zinc-blende GaAs [F-43m], N on As's site next to a vacancy of As, charge 0, spin 1/2, about C1 symmetry, nucleus: As with 4 Ga at 2.44 to 2.56 Å, 2.56 Å from the atom with the most spin by HSE06 (remark: this charge is never the stable one; the sign means little, as η is near 1) → quadrupole coupling eQVzz/h of ⁷⁵As 28.3 MHz, field-gradient asymmetry η 0.94